Formula & Symmetry & Case & measured & Functional & Calculated bandgap [eV] \\
\hline
Mg6TeS5 & Pm & - & - & r2SCAN & 2.47 \\
In2S2Te & Immm & on the lattice of Lu2S2Te & - & PBEsol & 0.00 \\
rhombohedral LaGaO$_3$ & - & at a pressure of 10 GPa & LaGaO3 (orthorhombic perovskite, Pnma) at ambient pressure: band gap 4.4 eV & HSE06 & 6.10 \\
Ti$_4$FeZn & P4/mmm, #123 & - & - & MS-PBEl & 0.00 \\
Rb$_2$Na$_2$SeTe & P4mm, #99 & - & - & HSE06 & 2.72 \\
Ti3FeRh2 & P4/mmm & - & - & PBEsol+DMFT & 0.00 \\
BaSrZnGe & Amm2, #38 & - & - & HSE06 & 0.00 \\
NaScBi$_2$O$_6$ & R3, #146 & +3% (0001) biaxial strain, out-of-plane dimension fixed & - & HSE06 & 1.51 \\
rhombohedral CdSnO$_3$ & - & - & band gap 3.07 eV (ilmenite) & HSEsol+SOC & 2.89 \\
half-Heusler YPdSb & F$\bar{4}$3m, #216 & - & - & B3LYP & 0.92 \\
ScLaPt$_2$Al$_2$ & P$\bar{3}$m1, #164 & - & - & HISS & 0.00 \\
V$_4$CoAg & P4/mmm, #123 & - & - & PBEsol+SOC & 0.00 \\
Fe$_3$Sn$_2$Pb & Amm2, #38 & - & - & PBEsol & 0.00 \\
ZnGe$_2$O$_5$ & C2/c, #15 & - & - & DD-RSH-CAM & 5.85 \\
WMo$_5$ & Cmmm, #65 & - & - & r2SCAN+SOC & 0.00 \\
HfTi$_2$O & Cmmm, #65 & - & - & BEEF-vdW & 0.00 \\